| compound | symmetry | case | method | result |
|---|---|---|---|---|
| monoclinic TaSnSe$_{4}$ | P2/m, no. 10 | - | PBE+D3(BJ) | cell length a 5.906 Å; length of lattice vector b 3.630 Å; cell length c 6.776 Å; ρ$_{calc}$ 7.037 g/cm3; average nearest-neighbor distance 2.621 Å; lattice parameter β (conventional cell) 91.29 ° |
| trigonal InGaSb$_{2}$ | P3m1, no. 156 | - | DFT-PBEsol | cell length a 4.453 Å; cell length c 7.349 Å; ρ$_{calc}$ 5.632 g/cm3; average nearest-neighbor distance 2.697 Å; mean bond length at the In site for 4-fold coordination 2.788 Å |
| Ga$_{2}$SeS | - | 2D slab | PBE+D3(BJ) | cell length a 3.691 Å; average nearest-neighbor distance 2.420 Å; thickness t measured between outermost atomic centres 4.750 Å |
| TiSSe | - | sheet, two layers, parallel, Se over S | PBE+D3(BJ) | cell length a 3.422 Å; average nearest-neighbor distance 2.453 Å; thickness t measured between outermost atomic centres 9.344 Å; centre-to-centre interlayer spacing 6.346 Å |
| NbSSe | - | 2D slab, two stacked monolayers, same orientation, selenium over hollow sites | PBE+D3(BJ) | cell length a 3.364 Å; average nearest-neighbor distance 2.507 Å; thickness t measured between outermost atomic centres 9.311 Å; centre-to-centre interlayer spacing 6.065 Å |
| Ge$_{2}$SbBiSe$_{5}$ | - | 2D slab, 2L, θ = 180°, Se atop Sb | rev-vdW-DF2 | cell length a 4.046 Å; average nearest-neighbor distance 2.825 Å; thickness t measured between outermost atomic centres 29.84 Å; centre-to-centre interlayer spacing 16.32 Å |
| molybdenum(IV) selenide | - | 2D slab | rev-vdW-DF2 | cell length a 3.299 Å; average nearest-neighbor distance 2.537 Å; thickness t measured between outermost atomic centres 3.353 Å |
| cobalt ditelluride | - | 2D slab, double layer, interlayer rotation 180°, Te–Te eclipsed across the interface | rev-vdW-DF2 | cell length a 3.737 Å; average nearest-neighbor distance 2.532 Å; thickness t measured between outermost atomic centres 8.725 Å; centre-to-centre interlayer spacing 6.012 Å |